{"compound": "Al2OTi6", "space_group": "P-3m1", "method": "GAM", "remark": "doubtful: it includes the strain energy of another functional's geometry", "enthalpy of formation [eV atom⁻¹]": -0.74}
{"compound": "ordered Pd3Te0.5Se3.5", "space_group": "Cm", "method": "rVV10", "enthalpy of formation [eV atom⁻¹]": -0.23}
{"compound": "Ba3Au3In6Si2Ge", "space_group": "Fmm2", "method": "DFT (PBEsol)", "enthalpy of formation [eV atom⁻¹]": -0.52}
{"compound": "Ge5Si", "space_group": "P31m", "method": "DFT-LDA", "remark": "doubtful: it includes the strain energy of another functional's geometry", "enthalpy of formation [eV atom⁻¹]": 0.02}
{"compound": "NiV", "space_group": "P4/nmm", "method": "r2SCAN meta-GGA", "enthalpy of formation [eV atom⁻¹]": -0.16}
{"compound": "Te5Ti", "space_group": "Cmcm", "method": "rVV10", "enthalpy of formation [eV atom⁻¹]": -0.29}
{"compound": "LaGd5PtMg2", "space_group": "Amm2", "method": "DFT (PBEsol)", "enthalpy of formation [eV atom⁻¹]": -0.27}
{"compound": "Au3BiMg2", "space_group": "P4/mmm", "method": "r2SCAN meta-GGA", "enthalpy of formation [eV atom⁻¹]": -0.36}
{"compound": "Cd3Zn3S4Se2", "space_group": "C2", "method": "PET-OMAD-S (machine-learned potential)", "enthalpy of formation [eV atom⁻¹]": -0.68}
{"compound": "hexagonal mercuric oxide", "method": "r2SCAN+rVV10", "enthalpy of formation [eV atom⁻¹]": -0.44, "expt.": "formation enthalpy -90.33 kJ/mol, or -0.4681 eV/atom (red, hexagonal, 298 K)"}
{"compound": "Se4V3", "space_group": "C2/m", "method": "DFT-LDA", "remark": "not the ground state; doubtful: it includes the strain energy of another functional's geometry", "enthalpy of formation [eV atom⁻¹]": -0.77}
{"compound": "FeMoTi2", "space_group": "P4/mmm", "method": "PET-OMat-S (machine-learned potential)", "enthalpy of formation [eV atom⁻¹]": -0.21}
{"compound": "InGaBi2", "space_group": "I-42d", "method": "BEEF-vdW", "remark": "doubtful: it includes the strain energy of another functional's geometry", "enthalpy of formation [eV atom⁻¹]": 0.03}
{"compound": "BrI2La", "space_group": "P21/m", "method": "DFT (PBEsol)", "enthalpy of formation [eV atom⁻¹]": -1.92}
{"compound": "CaCu4Mg2", "space_group": "I4/mcm", "method": "r2SCAN meta-GGA", "enthalpy of formation [eV atom⁻¹]": -0.08}
{"compound": "LaYBi2", "space_group": "R-3m", "method": "r2SCAN+SOC", "enthalpy of formation [eV atom⁻¹]": -1.21}
{"compound": "K3Li2Na2RbTe4", "space_group": "Fmm2", "method": "PET-OMat-S (machine-learned potential)", "enthalpy of formation [eV atom⁻¹]": -1.03}
{"compound": "CaPb4Se5", "space_group": "I4/m", "method": "r2SCAN meta-GGA", "enthalpy of formation [eV atom⁻¹]": -1.00}
{"compound": "Ba2Bi2Ge", "space_group": "C2/m", "method": "r2SCAN meta-GGA", "enthalpy of formation [eV atom⁻¹]": -0.81}
{"compound": "Mo4Ta5", "space_group": "I4/mmm", "method": "DFT (PBEsol)", "enthalpy of formation [eV atom⁻¹]": -0.16}
{"compound": "SnTiNb2S8", "space_group": "C2", "system": "sheet, 1 layer", "method": "HSE06+D3(BJ)", "enthalpy of formation [eV atom⁻¹]": -0.93}
{"compound": "In3Sc2Zn3", "space_group": "Pmmm", "method": "r2SCAN meta-GGA", "enthalpy of formation [eV atom⁻¹]": -0.37}
{"compound": "Fe5CoRh2", "space_group": "I4/mmm", "method": "DFT (PBEsol)", "enthalpy of formation [eV atom⁻¹]": 0.02}
{"compound": "MnSb2Sc3Zr3", "space_group": "P-62m", "method": "r2SCAN meta-GGA", "enthalpy of formation [eV atom⁻¹]": -0.58}
{"compound": "Al3Ru", "space_group": "P42/mnm", "method": "PET-OMat-S (machine-learned potential)", "enthalpy of formation [eV atom⁻¹]": -0.48}
{"compound": "PtSc6Se5", "space_group": "C2/m", "method": "DFT (PBEsol)", "enthalpy of formation [eV atom⁻¹]": -1.59}
{"compound": "BGaLa3", "space_group": "C2/m", "method": "r2SCAN meta-GGA", "enthalpy of formation [eV atom⁻¹]": -0.23}
{"compound": "Co8Ga", "space_group": "I4/mmm", "method": "r2SCAN meta-GGA", "enthalpy of formation [eV atom⁻¹]": -0.05}
{"compound": "AgBa2Bi2LiS2Se4", "space_group": "Amm2", "method": "SCAN", "remark": "doubtful: it includes the strain energy of another functional's geometry", "enthalpy of formation [eV atom⁻¹]": -1.16}
{"compound": "Al2HfMgO6", "space_group": "R3", "method": "r2SCAN meta-GGA", "enthalpy of formation [eV atom⁻¹]": -3.41}
{"compound": "As2C6PSe3Zr12", "space_group": "P-62m", "method": "r2SCAN+SOC", "enthalpy of formation [eV atom⁻¹]": -1.31}
{"compound": "Ag2CuAl4", "space_group": "Imm2", "method": "HSE06 hybrid DFT", "remark": "doubtful: it includes the strain energy of another functional's geometry", "enthalpy of formation [eV atom⁻¹]": -0.01}